[DFT (PBE)] hexagonal Pd2 Sr1 Tl1 (P63/mmc): formation energy from the elements = -0.40 eV atom⁻¹
[DFT (PBE)] CuAl2-type dichromium boride: total magnetic moment per atom = 0.00 μB/atom
[r2SCAN meta-GGA] orthorhombic Ca1 Mn1 Si2 (Cmcm): formation energy from the elements = -0.43 eV atom⁻¹
[r2SCAN meta-GGA] monoclinic Ac1 Ba2 Bi1 O6 (C2/m): volumetric mass density = 7.57 g/cc, energy above the lowest-energy combination of other phases = -42 meV/atom, cohesive energy = 5.25 eV atom⁻¹
[r2SCAN meta-GGA] Eu2TiTaO6 (P4/mmm): mean atomic volume = 12.5 Å³ per atom
[r2SCAN meta-GGA] C15 lanthanum dialuminide: compression modulus = 70 GPa; vs observed: bulk modulus 69 GPa
[G₀W₀@r2SCAN] monoclinic In1 K1 Sc2 Se4 (P2/m), start: r²SCAN: smallest direct energy gap from single-shot GW with r²SCAN orbitals and eigenvalues = 1.83 eV, energy difference between the lowest direct and fundamental quasiparticle gaps (G₀W₀, r²SCAN starting point) = 0.19 eV
[HSE06 hybrid DFT] tetragonal ordered In0.5Al0.5Sb (I-42d): theoretical smallest direct gap = 1.33 eV